First-principles data

- monoclinic La4SbO4I (P2/m, no. 10), (11-1) facet: r2SCAN+D4 surface energy γ 0.51 J/m^2
- CuCoInO4 (P-1): r2SCAN+U ρ 6.11 g/cm^3, formation energy ΔEcp relative to the most competing phases 187 meV atom⁻¹
- CaMnO3 (Pnma), (101) surface: r2SCAN+U (remark: may be polar) surface energy γ 1.46 J/m^2
- trigonal Al6B (P-3m1, no. 164): r²SCAN ρ 2.76 g/cm^3, formation energy ΔEcp relative to the most competing phases 74 meV atom⁻¹, cohesive energy of the solid 3.90 eV per atom, D(EF) 0.33 per eV per atom
- tetragonal TiW4SiB2 (I4/mcm, no. 140): r²SCAN bulk modulus B 302 GPa
- Mg5Cu2As4 (P-4m2), (001) surface: r²SCAN surface energy γ 0.66 J/m^2
- cristobalite-type boron arsenate (I-4, no. 82): HSE06 calculated bandgap energy 6.86 eV
- rhombohedral K12Ti13Te26 (R-3, no. 148): PBEsol shear modulus G 18 GPa, Young's modulus E 46 GPa